{"compound": "NiMn5", "space_group": "P-62m", "method": "MEAM (force field)", "remark": "without LO-TO splitting", "ω_max(Γ) [cm^-1]": 238}
{"compound": "Cu7Pt3", "space_group": "C2/m", "method": "PBEsol", "remark": "without LO-TO splitting", "ω_max(Γ) [cm^-1]": 242}
{"compound": "Al6Cu2NiPt", "space_group": "Cm", "method": "PBEsol", "remark": "without LO-TO splitting", "ω_max(Γ) [cm^-1]": 407}
{"compound": "Zr3ZnO", "space_group": "Cmcm", "method": "PBEsol", "remark": "without LO-TO splitting", "ω_max(Γ) [cm^-1]": 451}
{"compound": "CoCu4", "space_group": "R-3m", "method": "PBEsol", "remark": "without LO-TO splitting", "ω_max(Γ) [cm^-1]": 273}
{"compound": "ScZrIn", "space_group": "I4mm", "method": "MACE-MPA-0 (machine-learned potential)", "remark": "doubtful: it relaxed to a cell whose proportions differ from the given one's by over 8%; without LO-TO splitting", "ω_max(Γ) [cm^-1]": 180}
{"compound": "InAgCa2", "space_group": "Pmma", "method": "SevenNet-0 (machine-learned potential)", "remark": "without LO-TO splitting", "ω_max(Γ) [cm^-1]": 149}
{"compound": "AlAu6MgBa2", "space_group": "R-3m", "method": "PET-OMat-S (machine-learned potential)", "remark": "without LO-TO splitting", "ω_max(Γ) [cm^-1]": 343}
{"compound": "MoRh3Al2", "space_group": "P4/mmm", "method": "MACE-MPA-0 (machine-learned potential)", "remark": "without LO-TO splitting", "ω_max(Γ) [cm^-1]": 352}
{"compound": "Au6PdMg", "space_group": "Fmmm", "method": "PET-OMAD-S (machine-learned potential)", "remark": "without LO-TO splitting", "ω_max(Γ) [cm^-1]": 236}
{"compound": "Ga6CuPd5", "space_group": "Cmmm", "method": "PET-OMat-S (machine-learned potential)", "remark": "without LO-TO splitting", "ω_max(Γ) [cm^-1]": 179}
{"compound": "Zn5Ti2Si", "space_group": "Pbam", "method": "PBEsol", "remark": "without LO-TO splitting", "ω_max(Γ) [cm^-1]": 370}